Simulation summary

MgCu2Ga (P4/mmm), +3.6% shear strain between [100] and [001]
functional: SevenNet-l3i5 (machine-learned potential)
strain-induced change in total energy: 2.036 meV/atom
shear stress τ: 1.280 GPa

Hf2S (P6_3/mmc), [11-20] axis strained by +2.4%, remaining dimensions unchanged
functional: SevenNet-l3i5 (machine-learned potential)
strain-induced change in total energy: 6.709 meV/atom
applied uniaxial stress (σ > 0 for tension): 4.519 GPa

cubic InP (F-43m), [110] axis strained uniaxially by +1.6%
functional: GFN1-xTB (tight binding)
strain-induced change in total energy: 1.481 meV/atom
applied uniaxial stress (σ > 0 for tension): 1.132 GPa

Ba2NF (R-3m), biaxially strained by +1.6% in the (0001) plane
functional: r²SCAN
strain-induced change in total energy: 3.412 meV/atom
mean in-plane normal stress in the tension-positive convention: 1.475 GPa

D022 VNi3, (001) biaxial strain, ε∥ = +1.5%, ε⊥ = 0
functional: PET-OMAD-S (machine-learned potential)
strain-induced change in total energy: 7.062 meV/atom
mean in-plane normal stress in the tension-positive convention: 6.706 GPa

CaC2-type BaO2, [001] axis strained by +1.5%, remaining dimensions unchanged
functional: r²SCAN+D3(BJ)-ATM
strain-induced change in total energy: 1.587 meV/atom
applied uniaxial stress (σ > 0 for tension): 1.978 GPa

BaSrHf2O6 (R3), strained +1.5% in shear between [0001] and [11-20]
functional: GGA-PBEsol
strain-induced change in total energy: 0.456 meV/atom
shear stress τ: 0.645 GPa

Ga2Al5As2Sb5 (R3m), [0001] axis strained uniaxially by +2.4%
functional: PET-OMat-S (machine-learned potential)
strain-induced change in total energy: 4.762 meV/atom
applied uniaxial stress (σ > 0 for tension): 2.244 GPa

SiGe (Imm2), -1.6% biaxial strain in the (001) plane
functional: r²SCAN
strain-induced change in total energy: 6.216 meV/atom
mean in-plane normal stress in the tension-positive convention: -2.708 GPa

YClBr2 (C2/m), biaxially strained by +2.25% in the (001) plane
functional: rVV10
strain-induced change in total energy: 3.524 meV/atom
mean in-plane normal stress in the tension-positive convention: 0.781 GPa

Zr3S2Se4 (P-3m1), biaxially strained by -1% in the (0001) plane
functional: rVV10+SOC
strain-induced change in total energy: 2.153 meV/atom
mean in-plane normal stress in the tension-positive convention: -1.351 GPa

gamma-InSe (R3m), biaxially strained by +2.4% in the (0001) plane
functional: PET-OMat-S+D3(BJ) (machine-learned potential)
strain-induced change in total energy: 7.781 meV/atom
mean in-plane normal stress in the tension-positive convention: 1.711 GPa

η-AuSn4 (Ccce), [100] axis strained by +1.6%, remaining dimensions unchanged
functional: r²SCAN+SOC
remark: doubtful
strain-induced change in total energy: 1.914 meV/atom

Ag2HgSnS4 (I-42m), +1% uniaxial strain along [001]
functional: vdW-DF2
strain-induced change in total energy: 0.164 meV/atom
applied uniaxial stress (σ > 0 for tension): 0.201 GPa

zinc-blende InSb (F-43m), [110] axis strained uniaxially by +3.6%
functional: SCAN
strain-induced change in total energy: 7.558 meV/atom
applied uniaxial stress (σ > 0 for tension): 1.978 GPa

MoPt2-type WPt2, (001) biaxial strain, ε∥ = +3%, ε⊥ = 0
functional: PET-OMAD-S (machine-learned potential)
strain-induced change in total energy: 54.20 meV/atom
mean in-plane normal stress in the tension-positive convention: 18.04 GPa

hexagonal CdTe, biaxially strained by +3% in the (11-20) plane
functional: SevenNet-l3i5 (machine-learned potential)
strain-induced change in total energy: 10.35 meV/atom
mean in-plane normal stress in the tension-positive convention: 1.512 GPa

Sn3Si2Ge (Imm2), (001) biaxial strain, ε∥ = -1.5%, ε⊥ = 0
functional: DFT-LDA
strain-induced change in total energy: 5.722 meV/atom
mean in-plane normal stress in the tension-positive convention: -2.400 GPa

Sn2O3 (P2_1/c), biaxially strained by -0.75% in the (001) plane
functional: r²SCAN
strain-induced change in total energy: 1.092 meV/atom
mean in-plane normal stress in the tension-positive convention: -1.665 GPa

ScAg3As2O8 (C2/m), +1% uniaxial strain along [010]
functional: MACE-MPA-0 (machine-learned potential)
strain-induced change in total energy: 0.377 meV/atom
applied uniaxial stress (σ > 0 for tension): 0.854 GPa

Ag2O3 (Fdd2), [001] axis strained uniaxially by +3%
functional: r²SCAN
strain-induced change in total energy: 1.276 meV/atom
applied uniaxial stress (σ > 0 for tension): 1.074 GPa

Ga5PAsSb3 (R3m), [11-20] axis strained uniaxially by +1%
functional: PET-OMat-S (machine-learned potential)
strain-induced change in total energy: 0.617 meV/atom
applied uniaxial stress (σ > 0 for tension): 0.750 GPa

Mg2SSe (R-3m), +1% biaxial strain in the (0001) plane
functional: GGA-PBEsol
strain-induced change in total energy: 1.711 meV/atom
mean in-plane normal stress in the tension-positive convention: 1.472 GPa

Sc2S2Se (Immm), -1% uniaxial strain along [001]
functional: GGA-PBEsol
strain-induced change in total energy: 0.522 meV/atom
applied uniaxial stress (σ > 0 for tension): -0.656 GPa